Calculated properties

We ran LAK on r2SCAN geometries on a Zn atom (bonded to 4 O; 2.96 Å from the defect) at interstitial H (charge -1; as H on metal; nearest metals Ga at 1.5 Å, Ga at 2.8 Å, Zn at 3.0 Å, Ga at 3.1 Å and Zn at 3.7 Å) in amorphous InGaZnO4 of low density (5.24 g/cm³) (remark: such values missed their lab check; a learned potential made the glass; usually not the lowest form at this charge) and found that its QCC C_Q for Zn-67 is 32.8 MHz.
When a Zn atom (bonded to 4 O; to 5 O without the defect; 3.48 Å from the defect) at an O vacancy (charge +2; the missing O was bonded to 2 In and 2 Zn; nearest metals In at 1.6 Å, Zn at 2.8 Å, In at 2.8 Å, Zn at 3.2 Å and Zn at 3.2 Å) in non-crystalline In-Zn oxide of metal composition In:Zn = 1:3 is calculated with HSE06 on r2SCAN geometries (remark: such values missed their lab check; a learned potential made the glass; includes a lasting rearrangement of the glass), the QCC C_Q for Zn-67 is -15.4 MHz.